Simulation summary

With PBEsol, we obtain for AlIn<sub>4</sub>PAs<sub>4</sub> in I-4m2 (remark: without LO-TO splitting) a highest phonon wavenumber at q = 0 (without LO–TO splitting) of 344 cm-1.

With HSE06, we obtain for ZrCuGa in Pnma a DOS near E<sub>F</sub> (about ±0.4 eV) of 0.511 states/eV per atom.

Calculations on a neutral missing Cu atom (12-fold site) in Cu<sub>2</sub>Au in P6<sub>3</sub>/mmc (36-atom supercell, Cu-rich conditions) with HSE06 (remark: doubtful: it includes the strain energy of another functional's geometry) yield an E<sub>form</sub> of 0.3 eV.

With r2SCAN+SOC, we obtain for the (100) surface of SrRuGe3 in I4mm (11.1 Å film) a surface formation energy of 0.9 J/m2.

Calculations on a slab model of the (010) surface of RuNb<sub>3</sub> (~9 Å thick ({110} of the parent cubic lattice), outermost Nb replaced by Ta) with HSE06 yield a DOS near E<sub>F</sub> (about ±0.2 eV) of 0.618 states/eV per atom.

Calculations on AlNi<sub>2</sub>Mo(110) surface in P4/mmm (3.8 Å slab) with r2SCAN yield a work function Φ of 4.4 eV.

With PBEsol, we obtain for a neutral missing Ge atom (3-fold site) in a sheet of Ge<sub>2</sub>O<sub>3</sub> (30-site supercell) (remark: doubtful) an electron affinity χ of 2.8 eV.

With MACE-MPA-0 (machine-learned potential), we obtain for Fe5Ni3B4 in Amm2 a ΔE<sub>f</sub> of -0.3 eV/atom.

Calculations on Cu substituting for Zn in Zn2SiO5 in Cm (1 in 8) with r2SCAN yield a ΔE<sub>sub</sub> of 2.4 eV.

Calculations on PdRhCa<sub>2</sub> in Fm-3m with BLYP yield a DOS near E<sub>F</sub> (about ±0.4 eV) of 0.421 states/eV per atom.

Calculations on Sn replacing Al in Al<sub>2</sub>CuRh in Fm-3m (substitution level 1/16) with r2SCAN yield a unit cell dimension a of 5.985 Å, an average distance from the dopant site to its 8 nearest neighbors of 2.667 Å and a volume change per atom of 1.871 %.

Calculations on Y<sub>2</sub>H<sub>2</sub>BrI<sub>3</sub> in P3m1 with vdW-DF-cx yield a theoretical largest energy gap near the Fermi level of 2.839 eV and a theoretical energy separation between the highest filled and lowest empty states of 2.839 eV.

Calculations on Ir<sub>13</sub>Ag<sub>2</sub>Ta<sub>12</sub> in Cm (closely spaced impurity pair) with r2SCAN yield a d<sub>min</sub>(Ag–Ag) of 2.756 Å.

Calculations on PtFe<sub>4</sub> in I4/m with PBEsol yield a DOS near E<sub>F</sub> (about ±0.2 eV) of 0.754 states/eV per atom, a degree of spin polarisation around E<sub>F</sub> of -29.67 % and a maximum atom-resolved spin moment of 2.668 μ_B.

Calculations on RaBa<sub>3</sub>F<sub>8</sub> in Pm-3m with HSE06 yield a theoretical VBM–CBM gap of 8.3 eV.

With optB86b-vdW, we obtain for a neutral missing Co atom in inverse Heusler CoFe<sub>2</sub>Si in F-43m (32-site supercell) a DOS near E<sub>F</sub> (about ±0.4 eV) of 0.613 states/eV per atom, a degree of spin polarisation around E<sub>F</sub> of 9.75 %, a M<sub>tot</sub> per cell of 36.54 μ_B and a maximum atom-resolved spin moment of 2.583 μ_B.